BN (F-43m), Ni on B's site by DD-RSH-CAM (remark: this method missed its lab check) -> highest stable charge 1 e
reactant complex of the gas-phase protolysis Pt(acac)2 + N2H4 → Pt(NH2NH)(acac) + Hacac, singlet; Hacac: acetylacetone (enol), acac: acetylacetonate by ωB97X-D3(BJ) -> entropy at 298 K and 1 bar relative to the separated reactants -128.6 J/(mol K), total Hirshfeld charge on the first reactant's atoms 0.08 e